First-principles data

β-Si₃N₄(0001) slab terminated by 6.0 NH₂ and 6.0 NH per square nanometer of surface, surface N atom (bonded to H and Si, and to Hf of the adsorbate; donating an H bond to N; 0.1 Å above the adsorbate-free surface's top heavy atom) beside the adsorbed product of the step N-H* + HfCp(NMe2)3 → N-Hf(C5H5)(NMe2)2* + HNMe2, at a coverage of 0.67/nm² / PBEsol ΔSCF on r²SCAN+rVV10 geometries (remark: its lab check passed, but had no case like this; the product may have lower forms) / N 1s XPS binding energy referred to the vacuum level of the surface before adsorption and calibrated to a single measured peak 400.71 eV / XPS chemical shift of N 1s from the substrate component 0.16 eV
Ru(0001), with a quarter layer of O in hcp hollows (2×2), N atom (bonded to 3 Si) of intact adsorbed trisilylamine, coverage 0.99 per nm² / RPBE ΔSCF on r²SCAN+rVV10 geometries (remark: its lab check passed, but had no case like this; at best metastable, as a reacted form is lower) / binding energy Eb of the nitrogen 1s level with respect to the Fermi energy after calibration to one experimental line 397.92 eV
amorphous SiO2 with 4.1 OH per nm², N atom (in a molecule with no bond to the surface; bonded to 2 C and Si; accepting an H bond from O) of intact adsorbed SiMe3(NMe2), coverage 0.69 per nm² / HSE06 ΔSCF on r²SCAN+rVV10 geometries (remark: its lab check passed, but had no case like this; one small patch, and a learned potential made the glass; the surface is metastable, as it has a lower form) / N 1s XPS binding energy referred to the vacuum level of the surface before adsorption and calibrated to a single measured peak 404.55 eV
clean (10-10) surface of AlN, N atom (in C2H6N; bonded to 2 C, and to Al of the surface) of reacted SiH(NMe2)3 (split into C4H13N2Si (on Al and N) and C2H6N (on Al)), at a coverage of 1.08/nm² / PBEsol ΔSCF on r²SCAN+rVV10 geometries (remark: its lab check passed, but had no case like this; other products may be lower) / N 1s XPS binding energy referred to the vacuum level of the surface before adsorption and calibrated to a single measured peak 402.70 eV / XPS chemical shift of N 1s from the substrate component 1.34 eV
bare α-Al2O3(0001), N atom (in C2H6N; bonded to 2 C, and to Al of the surface) of the adsorbed product of the step SiMe3(NMe2) → SiMe3* + NMe2*, coverage 0.73 per nm² / PBEsol ΔSCF on r²SCAN+rVV10 geometries (remark: its lab check passed, but had no case like this; the product may have lower forms) / N 1s XPS binding energy referred to the vacuum level of the surface before adsorption and calibrated to a single measured peak 401.57 eV
(111)-oriented TiN with O on every N site of the next growth layer and H attached to one of every three such O atoms, N atom (in C7H18NSi, which has no bond to the surface; bonded to H, 2 C and Si; donating an H bond to O) of reacted trimethyl(pyrrolidino)silane (turned into C7H18NSi (with H from the slab, with no bond to the surface)), at a coverage of 1.08/nm² / PBEsol ΔSCF on r²SCAN+rVV10 geometries (remark: its lab check passed, but had no case like this; an idealized termination; other products may be lower; the hole is probably overscreened in this small cell; a charge-transfer final state, so the main line may lie higher) / binding energy Eb of the nitrogen 1s level with respect to the Fermi energy after calibration to one experimental line 401.82 eV / XPS chemical shift of N 1s from the substrate component 4.39 eV
hydroxylated monoclinic ZrO2(-111), with 4.5 bridging OH per nm², N atom (in C6H6N; bonded to H and C, and to Zr of the surface) of the adsorbed product of the step OH* + aniline → NHPh* + H2O, coverage 0.75 per nm² / PBEsol ΔSCF on r²SCAN+rVV10 geometries (remark: its lab check passed, but had no case like this; the product may have lower forms) / N 1s XPS binding energy referred to the vacuum level of the surface before adsorption and calibrated to a single measured peak 402.09 eV
clean (111) surface of iridium, N atom (bonded to 2 C and Hf; one of 2 alike) of intact adsorbed Hf(NMe2)4, at a coverage of 0.98/nm² / PBEsol ΔSCF on r²SCAN+rVV10 geometries (remark: its lab check passed, but had no case like this) / binding energy Eb of the nitrogen 1s level with respect to the Fermi energy after calibration to one experimental line 397.59 eV
clean (110) surface of molybdenum, N atom (in NH2; bonded to 2 H, and to 2 Mo of the surface) of the adsorbed product of the step NH3 → NH2* + H* (NH3 dissociates at a bond to H), at a coverage of 0.89/nm² / r²SCAN ΔSCF on r²SCAN+rVV10 geometries (remark: the product may have lower forms) / binding energy Eb of the nitrogen 1s level with respect to the Fermi energy after calibration to one experimental line 398.01 eV